First-principles data

Task: estimate the r2SCAN+rVV10 shifted to the HSE06 gap result for C3H3O3N3 (space group C2/c, #15).
Answer: direct optical absorption onset E_onset at 1 μm⁻¹ 6.66 eV, computed absorption onset relative to the band gap 0.11 eV, direct optical absorption onset E_onset at 10 μm⁻¹ 6.92 eV, direct optical absorption coefficient α at λ = 589 nm 0.00 per μm and photovoltaic efficiency limit of a 0.5 μm film from direct optical transitions 0.0 %

Task: estimate the r2SCAN meta-GGA result for NdY3S6 (space group P21/m).
Answer: bulk modulus K 76 GPa